Computed values

With revTPSS, we obtain for calcium iridium platinum nitride (Ca₂IrPtN₂) (space group Pmmm) an average volume per atom of 16.6 Å^3/atom.
With PET-OMat-S (machine-learned potential), we obtain for Nb6TiPt (space group Pm-3) a polycrystalline P-wave velocity of 5.027 km s⁻¹, an isotropic aggregate VS of 2.375 km s⁻¹ and a Debye temperature derived from elastic moduli of 304.1 K.
With WC, we obtain for magnesium mercury zinc telluride (Mg₂HgZn₂Te₅) (space group R3m) an average electron effective mass of 0.06 m_0.
Calculations on RhPt (space group P4/mmm) with HSE06 (remark: without LO-TO splitting) yield an ω_max(Γ) of 227 1/cm.
With PET-OMAD-S (machine-learned potential), we obtain for In3Ga5Sb8 (space group R3m) a C44 of 19.80 GPa, a Poisson's ratio from the Hill-averaged bulk and shear moduli of 0.276, a Vickers hardness HV from an empirical formula of 3.439 GPa, a polycrystalline P-wave velocity of 3.619 km s⁻¹, an isotropic aggregate VS of 2.013 km s⁻¹ and a Debye temperature derived from elastic moduli of 212.9 K.
Calculations on CsKIn2Cl6 (space group R3) with GGA-PBEsol (remark: doubtful: the cell and its end members may not have kept one structure) yield an energy relative to the composition-weighted average of KInCl₃ and CsInCl₃ in their R3 forms of 4.424 meV atom⁻¹.
With LDA, we obtain for LiNbO2 (space group R3m) a formation energy from the elements of -2.75 eV atom⁻¹.
With PET-OMat-S (machine-learned potential), we obtain for LiRh2Ge (space group Fm-3m) an average volume per atom of 12.9 Å^3/atom.
With GGA-PBEsol, we obtain for Ba₂AuIn₃ intermetallic (space group Cm) (8 GPa) a frequency of the lowest Γ-point optical mode (negative values denote imaginary frequencies) of 53.13 1/cm.
With r²SCAN, we obtain for Mo₂WRu₃Ni₆ intermetallic (space group C2/m) (-3.6% biaxial strain in (001), no Poisson relaxation) (remark: without LO-TO splitting) an ω_max(Γ) of 312 1/cm.
With LDA, we obtain for Pt₃Au₆ZnHg₂ intermetallic (space group Cmm2) an electronic density of states near the Fermi level (within about 0.4 eV) of 0.321 states/eV per atom.
Calculations on PtMgIn (space group F-43m) with MS-PBEl yield an electronic density of states near the Fermi level (within about 0.4 eV) of 0.427 states/eV per atom.
With r²SCAN, we obtain for strontium europium gold phosphide (SrEuAu₂P₂) (space group Imm2) a calculated bandgap of 0.00 eV.
Calculations on Zn₃TeN₄ (space group I4̄2m) with r2SCAN+D3(BJ)+SOC yield an average volume per atom of 12.4 Å^3/atom.
Calculations on Ta₄Mo₃ intermetallic (space group P6/mmm) with TM yield a calculated bandgap of 0.00 eV.
With r²SCAN, we obtain for scandium indium aluminum nitride (Sc₂InAlN₄) (space group P3m1) a frequency of the lowest Γ-point optical mode (negative values denote imaginary frequencies) of 86.53 1/cm, an average lattice thermal conductivity at 300 K of 33.67 W/(m·K), a 300 K lattice thermal conductivity (LTC) transverse to the c axis of 39.95 W/(m·K), a c-axis lattice thermal conductivity at 300 K of 21.09 W/(m·K) and an average κL at 300 K (isotopically pure) of 33.73 W/(m·K).